Calculated properties

germanium in Fd-3m, ordered alloy formed by replacing 1 out of every 16 Ge atoms with As, F-43m Ge15As cell, zero net charge, (111)[11-2] shear deformation with all other strains free to relax
functional: r2SCAN
separation of the neighboring germanium atoms pulled apart most when sheared to 35% strain: 2.546 Å
separation of the neighboring germanium atoms pulled apart most when sheared to 38.5% strain: 2.557 Å
separation of the neighboring germanium atoms pulled apart most when sheared to 42% strain: 2.569 Å